DFT results

## zinc blende gallium(III) arsenide [F-43m, no. 216], S–vacancy defect pair (S(As)–v(Ga)), charge -1, spin 1/2, about Cs symmetry, nucleus: As with 3 Ga at 2.43 to 2.47 Å, with the most spin, mean of 2 alike
r²SCAN on HSE06 geometries results
remark: the isotropic part lacks core polarization; in a test radical the isotropic part was over 25% off the all-electron value
isotropic hyperfine coupling to arsenic-75: 362 MHz
⁷⁵As anisotropic hyperfine constant b (A∥ = a + 2b): 80.7 MHz